Calculated properties

With HSE06, we obtain for PtAgO$_{3}$ (Cmmm) a calculated bandgap of 0.00 eV.
Calculations on Bi$_{2}$Th$_{3}$Te (P4/mmm) with r²SCAN+rVV10 yield a net magnetization of 0.09 μB per atom.
With r2SCAN, we obtain for rhombohedral NbKO$_{3}$ a largest squared coupling factor of the longitudinal thickness mode of 56.2 %, a maximum longitudinal piezoelectric stress coefficient of 7.37 C m⁻², a largest thin-film transverse piezoelectric coefficient e31,f of 14.80 C m⁻², a max. harvester FoM e$_{31}$,f²/ε of 135.6 GPa, a piezoelectric d coefficient for hydrostatic loading of 21.5 pC/N and a lowest eigenvalue of the piezoelectric strain tensor d$_{3jk}$ (field along polar axis 3) of 5.3 pC/N.
Calculations on Sr2Zn2I (P63/mmc) with phonons alone in PBEsol, at 300 K yield an electronic mean free path ℓ at room temperature of 8.2 nm.
With isotropic Eliashberg theory in PBEsol, we obtain for orthorhombic AuTe2Br (Cmcm, no. 63) an isotropic Eliashberg T$_{c}$ of 0.0 K.
Calculations on Nb$_{2}$LiO$_{4}$ (Pmma) with r2SCAN yield a charge-current spin polarization P$_{j}$ (majority spin positive) of 0.0 %, an ω$_{p}$,min over all directions of 0.05 eV, an intraband plasma frequency maximised over crystal directions of 2.41 eV, a resistivity scaling figure of merit ρ$_{0}$ × λ of 40.5 10⁻¹⁶ Ω m², a minimum ρλ over the transport axes of 24.9 10⁻¹⁶ Ω m² and a root mean square Fermi velocity of 2.70 10⁵ m/s.
Calculations on RbH$_{2}$Br$_{2}$Cl (Imm2) with at 0 K, r²SCAN+rVV10 yield a largest clamped electro-optic coefficient of 14.65 pm/V, a maximum clamped electro-optic figure of merit n³r of 66.3 pm/V and a constant-strain n³r normalised by the permittivity along the field for the most favourable direction of 6.08 pm/V.
Calculations on PdCl$_{3}$ (Immm) with r²SCAN+rVV10 yield a maximum on-site magnetic moment of 0.07 Bohr magnetons, a spontaneous magnetization of 0.02 T, a magnitude of the spin polarisation P at the Fermi energy of 57 % and an energy advantage of parallel spin alignment over the best alternative arrangement of -5 meV per magnetic atom.